Q: What does r²SCAN give for monoclinic SnPd3Sb in Cm?
A: The Bader partial charge averaged over Pd sites is -0.39 e, the Bader partial charge averaged over Sn sites is 0.76 e and the Bader partial charge averaged over Sb sites is 0.41 e.

Task: estimate the r²SCAN+rVV10 result for monoclinic Zr2MnRb2Se6 in C2/m.
Answer: hull distance 0.0 meV atom⁻¹, crystal binding energy relative to isolated atoms 4.50 eV atom⁻¹ and density 4.62 g cm⁻³

Q: What does r²SCAN+U give for triclinic PuTl2KF6 in P-1?
A: The saturation magnetic polarisation Js is 0.28 T.

Q: What does r²SCAN give for Y6Ru2Cu in Immm?
A: The shortest Ru–Ru bond length is 2.50 Å, the nearest-neighbour Y–Ru distance is 2.70 Å, the nearest-neighbour Ru–Cu distance is 2.99 Å and the nearest-neighbour Y–Cu distance is 3.07 Å.

Task: estimate the r²SCAN result for orthorhombic Al6CuMn5 in Cmmm.
Answer: elastic constant C11 199 GPa, elastic constant C12 43.8 GPa, elastic constant C13 77.4 GPa, elastic constant C22 200 GPa, elastic constant C23 79.7 GPa and elastic constant C33 124 GPa

Q: What does HSE06 give for orthorhombic IrUCsO6 in Imma?
A: The max abs(m) in Ir atomic spheres is 0.67 μ_B.

Q: What does r²SCAN shifted to the HSE06 gap give for trigonal IrAlLaO6 in P-31c?
A: The calculated absorption onset energy minus bandgap is 0.22 eV, the direct absorption edge (α = 10 μm⁻¹) is 2.25 eV, the α at 589 nm (direct transitions only) is 2.2 per μm and the ideal solar cell efficiency for a 0.5 μm thick absorber with direct absorption only is 19.0 %.

Q: What does r²SCAN give for BaCaCuGe2Si in Fmmm?
A: The imaginary dielectric function ε2 (interband only) at 0.5 eV is 29, the imaginary dielectric function ε2 (interband only) at 0.75 eV is 18, the imaginary dielectric function ε2 (interband only) at 1 eV is 8.7, the imaginary dielectric function ε2 (interband only) at 1.25 eV is 8.4, the imaginary dielectric function ε2 (interband only) at 1.5 eV is 11 and the imaginary dielectric function ε2 (interband only) at 2 eV is 17.